Simulation summary

HfS₂/WTe₂ van der Waals heterostructure by HSE06 with r²SCAN's spin-orbit shift (remark: unreliable, as it has next to no gap) => computed band gap of WTe₂ 1.14 eV, computed band gap of HfS₂ 2.01 eV
interface of Ge with MgSe on a (110) In₀.₃₁₂₅Ga₀.₆₈₇₅As substrate by HSE06 with spin–orbit coupling (remark: this method failed a lab check: barrier for electrons) => conduction band discontinuity ΔEc (positive if higher in MgSe) 0.733 eV
Pnma YScO₃(001) with an I4̄ Zr₃Te(110) overlayer by r²SCAN+rVV10 with HSE06 band edges (remark: this method failed a lab check: a barrier's change between two metals on one substrate) => Schottky barrier height for electrons 1.84 eV, Schottky barrier height for holes 4.46 eV
monolayer ZrSe3 on Ta2Se by r²SCAN+rVV10 => unrelaxed separation energy per unit area 0.424 J m⁻², interlayer distance 3.27 angstrom, work function Φ of the contact 3.75 eV, VL shift on addition of the two-dimensional layer 1.41 eV
film of Fm3̄m LiCl(100) on P6₃/mmc InSe(0001) by r²SCAN+rVV10 with HSE06 band edges => valence band discontinuity ΔEv (positive if higher in LiCl) -2.28 eV, conduction band discontinuity ΔEc (positive if higher in LiCl) 4.50 eV
Fm3̄m Ag(111) on top of P4₂/mnm SnO₂(110), fit 4 by r²SCAN+rVV10 => shortest interatomic distance across the interface 2.13 angstrom, interface dipole potential -1.52 eV
F4̄3m GaSb(100) on top of F4̄3m YNiSb(100), fit 3 by r²SCAN+rVV10 => separation work 1.91 J m⁻², shortest interatomic distance across the interface 2.58 angstrom, interface dipole potential 0.850 eV
P4₂/mnm IrO₂(110) on top of Fm3̄m RbI(100) by r²SCAN+rVV10 => shortest interatomic distance across the interface 2.57 angstrom, interface dipole potential 2.39 eV
P42/nmc ZrO2(100) on Fm-3m GeTe(110), fit 2 by r²SCAN+rVV10 => separation work 0.765 J m⁻², shortest interatomic distance across the interface 1.88 angstrom, interface dipole potential -1.57 eV
Fm3̄m KF(100) on top of I4₁/amd TiO₂(112) by r²SCAN+rVV10 => separation work 0.363 J m⁻², shortest interatomic distance across the interface 2.63 angstrom, interface dipole potential -0.798 eV
Fm3̄m MgO(100) with a P4₂/mnm MoO₂(001) overlayer by r²SCAN+rVV10 with HSE06 band edges (remark: this method failed a lab check: a barrier's change between two metals on one substrate) => Schottky barrier height for electrons 3.34 eV, Schottky barrier height for holes 3.36 eV
LaY2BiTa2O12 (space group C2/c) by DFT (r2SCAN) => computed E_gap 2.02 eV
tetragonal Sc₅Co₂Bi (space group P4/mmm, No. 123) by r²SCAN+rVV10 => atomic volume 19.7 Å^3/atom
cubic MnFeCoPt (space group F4̄3m, No. 216) by DFT (r2SCAN) => maximum local magnetic moment 3.83 Bohr magnetons, μ0M 2.10 T, unsigned degree of spin polarisation at EF 41 %, energy gain of the FM state over the most stable alternative spin configuration 157 meV per magnetic atom
BaCdPF (space group P4/nmm) by hybrid DFT (HSE06) (remark: or more) => HSE06 hole effective mass along the heaviest direction 50 m_e
P6₃/mmc InGaO₃(101̄2) on top of F4̄3m CdTe(110) by r²SCAN+rVV10 => separation work 0.649 J m⁻², shortest interatomic distance across the interface 2.18 angstrom, interface dipole potential 0.829 eV